Simulation summary

bare NiSi(010), in the setting Pnma, whose b is the shortest axis, Si atom (bonded to H and 3 Cl, and to Si of the surface) of intact adsorbed SiHCl3, coverage 0.89 per nm² / r2SCAN on r2SCAN+rVV10 geometries (remark: the thin slab distorts; the surface is metastable, as it has a lower form; at best metastable, as a reacted form is lower) / atoms-in-molecules (AIM) charge on Si in the ground state: 1.71 e / Bader atomic charge q(Si) in the core-hole final state, hole charge counted: 0.81 e / number of electrons gained by the adsorbate on core-hole formation from Bader analysis, which overestimates the charge transfer: 1.01
ZrN (Fm-3m), Si migration by the vacancy mechanism, on N's site, paired with a vacancy of N / r2SCAN / Bader charge on Si at the saddle point: -1.40 e / transition-state silicon magnetic moment: 0.0 μ_B / saddle-point relaxation volume: 17.0 Å3 / minimum Si-Zr distance at the transition state: 2.25 Å
OH-terminated α-cristobalite SiO₂(101) bearing 4.9 single Si–OH groups per square nanometer, surface Si atom (bonded to 3 O, and to O of the adsorbate; 1.4 Å below the adsorbate-free surface's top heavy atom) beside the adsorbed product of the step OH* + MeSO3H → O3SMe* + H2O, surface coverage 0.61 nm⁻² / r2SCAN on r2SCAN+rVV10 geometries (remark: the product may have lower forms) / atoms-in-molecules (AIM) charge on Si in the ground state: 3.23 e / Bader atomic charge q(Si) in the core-hole final state, hole charge counted: 3.50 e
cubic hafnium nitride (#225), Si diffusion via vacancies, substituting for N, as a complex with a vacant N site / r2SCAN / Bader charge on Si at the saddle point: -1.28 e / transition-state silicon magnetic moment: 0.0 μ_B / saddle-point relaxation volume: 16.7 Å3 / minimum Si-Hf distance at the transition state: 2.21 Å
Ir(111), with a quarter layer of O in fcc hollows (2×2), Si atom (bonded to 4 Cl) of intact adsorbed SiCl4, coverage 0.98 per nm² / r2SCAN on r2SCAN+rVV10 geometries (remark: at best metastable, as a reacted form is lower) / atoms-in-molecules (AIM) charge on Si in the ground state: 2.89 e / Bader atomic charge q(Si) in the core-hole final state, hole charge counted: 2.08 e / number of electrons gained by the adsorbate on core-hole formation from Bader analysis, which overestimates the charge transfer: 0.64
Si2N2O (Cmc21), O on N's site next to a vacancy of Si, charge +1, atom: Si with 2 O at 1.62 to 1.63 Å and 2 N at 1.71 to 1.73 Å, 1.6 Å from the defect / r2SCAN / QTAIM atomic charge of Si in the ground state: 3.16 e / change in Si Bader charge relative to the perfect crystal: 0.03 e
Si(100)-(2×1), with one H on each dimer atom, surface Si atom (bonded to H and 2 Si, and to C of the adsorbate; 0.1 Å above the adsorbate-free surface's top heavy atom) beside reacted GaMe3 (split into C2H6Ga (on Si) and CH3 (on Si)), coverage 0.85 per nm² / r2SCAN on r2SCAN+rVV10 geometries (remark: other products may be lower) / atoms-in-molecules (AIM) charge on Si in the ground state: 1.35 e / Bader atomic charge q(Si) in the core-hole final state, hole charge counted: 0.07 e
clean C54-TiSi₂(001), Si atom (bonded to H, and to 2 Si and 2 Ti of the surface) of intact adsorbed Si2H6, surface coverage 0.64 nm⁻² / r2SCAN on r2SCAN+rVV10 geometries (remark: the thin slab distorts; the surface is metastable, as it has a lower form; partly dissociated, with a bond stretched by over 18%; at best metastable, as a reacted form is lower) / atoms-in-molecules (AIM) charge on Si in the ground state: 1.08 e / Bader atomic charge q(Si) in the core-hole final state, hole charge counted: -0.01 e / number of electrons gained by the adsorbate on core-hole formation from Bader analysis, which overestimates the charge transfer: 1.76